DFT results

Calculations on the (100) surface of NbNi4IrCuTe2 (C2/m) (no spin) with DFT (r2SCAN) yield a work function of 4.1 eV.
With r2SCAN+rVV10, we obtain for BaLaH$_{3}$O (#129) a calculated band gap of 1.6 eV.
With PBE0, we obtain for MgNiTa$_{4}$O$_{12}$ (#65) a largest atomic moment of 1.73 μB, a magnetisation of 0.00 T and a lead of parallel spins over the best other order of -3 meV per magnetic atom.
With DFT (r2SCAN), we obtain for a (1 1 0) slab of Ti$_{15}$Sn$_{4}$WO$_{40}$ (#1) (remark: may be polar) a surface energy of 1.0 J/m2.
With DD-RSH-CAM with spin-orbit coupling, we obtain for ordered In$_{0.25}$Al$_{0.75}$N (#31) a calculated band gap of 4.6 eV.
Calculations on PbGe$_{24}$Si$_{11}$O$_{72}$ (#1) with DFT (r2SCAN) yield a density of 3.47 g/cm³ and a cohesive energy of 5.33 eV/atom.
With r2SCAN+rVV10, we obtain for ordered Mg$_{0.8}$Cd$_{0.2}$Te (#156) a calculated least direct gap of 2.13 eV.
With DFT-LDA, we obtain for InGaO$_{3}$ (#33) an energy of formation of -2.0 eV/atom.
Calculations on TlLaMo2O8 (I-4) with DFT (r2SCAN) yield an energy of formation of -2.4 eV/atom.
With DFT (r2SCAN), we obtain for Ru2PtGa3 (Cmmm) an energy of formation of -0.5 eV/atom.
Calculations on K2Ag3Au7 (Imm2) with DFT (r2SCAN) yield a density of 11.54 g/cm³, an energy above competing phases of 5 meV/atom, a cohesive energy of 3.06 eV/atom and a states at Fermi level of 0.24 per eV per atom.
With r2SCAN+U, we obtain for Fe$_{4}$Sb$_{2}$O$_{9}$ (#150) a calculated least direct gap of 2.36 eV and a calculated band gap with spin-orbit coupling of 2.30 eV.
Calculations on Ga5Al3GeO14 (P1) with DFT (r2SCAN) yield a bulk modulus of 231 GPa.
Calculations on Al$_{3}$BC (#73) with DFT (r2SCAN) yield a bulk modulus of 147 GPa.
With DFT (r2SCAN), we obtain for the (001) surface of LiMgZrTaN4 (C2) a surface energy of 1.4 J/m2.
Calculations on YbAl3 (P63/mmc) with DFT (r2SCAN) yield a density of 5.47 g/cm³, an energy above competing phases of 25 meV/atom, a cohesive energy of 3.56 eV/atom and a states at Fermi level of 0.46 per eV per atom. Experimentally, YbAl3 (Pm-3m) has a density of 5.683 g/cm³ (X-ray density).
Calculations on a (0001) slab of Nb$_{4}$Al$_{2}$C$_{3}$ (#194) with the study of adsorption in HSE06+D4 (starting from r2SCAN's structures) yield an adsorption energy of H by HSE06+D4 of -0.61 eV.
Calculations on CuNbF8 (P21) with r2SCAN+rVV10 yield a largest atomic moment of 1.17 μB, a magnetisation of 0.00 T and a lead of parallel spins over the best other order of -107 meV per magnetic atom.
Calculations on AgZn$_{2}$AlTe$_{4}$ (#121) with G0W0@r2SCAN (with r2SCAN's spin-orbit coupling added) yield a calculated least direct gap by G0W0 with spin-orbit coupling of 2.12 eV and a calculated excess of the least direct gap over the band gap by G0W0 with spin-orbit coupling of 0.00 eV.
Calculations on the (001) surface of Na3AuO2 (Ibam) with DFT (r2SCAN) yield a surface energy of 0.6 J/m2.
Calculations on LaZr$_{4}$Ru$_{3}$Sn (#129) with DFT (PBEsol) yield a shear modulus of 46 GPa and a Young's modulus of 121 GPa.
Calculations on the (1-10) surface of (C16H17ONSe)(C16H17O2N) (P1) with r2SCAN+D4 yield a surface energy of 0.1 J/m2.
With DFT (r2SCAN), we obtain for ErCuW$_{2}$O$_{8}$ (#13) a shear modulus of 39 GPa and a Young's modulus of 105 GPa.
Calculations on a (1 5 1) slab of Pt$_{3}$Si (#63) with RPBE yield an adsorption energy of O by RPBE of 0.61 eV.
Calculations on RbAlTi$_{2}$N$_{4}$ (#166) with r2SCAN+rVV10 yield a net moment of 0.0 μB/atom.
With DFT (r2SCAN), we obtain for Hf5As4 (Cmce) a volume of 19 Å³/atom.
Calculations on CoSc$_{2}$SbI$_{2}$ (#156) with r2SCAN+rVV10 yield a net moment of 0.0 μB/atom.
With DFT (r2SCAN), we obtain for a (0 0 1) slab of Ca$_{2}$IrPd$_{7}$Al$_{2}$ (#47) a surface energy of 1.1 J/m2.
Calculations on SrPbIn$_{2}$Ge$_{8}$N$_{14}$ (#1) with DFT (r2SCAN) yield a density of 6.48 g/cm³, an energy above competing phases of 37 meV/atom and a cohesive energy of 4.32 eV/atom.
With DFT (r2SCAN), we obtain for ordered CaHf$_{0.5}$Zr$_{0.5}$O$_{3}$ (#146) a volume of 14 Å³/atom.
With DFT (r2SCAN), we obtain for a (0 0 1) slab of Sr$_{2}$Y$_{2}$Sc$_{6}$In$_{4}$O$_{3}$ (#139) a surface energy of 0.4 J/m2.
Calculations on SbS$_{2}$ (#12) with G0W0 with spin-orbit coupling yield a calculated band gap of 1.7 eV.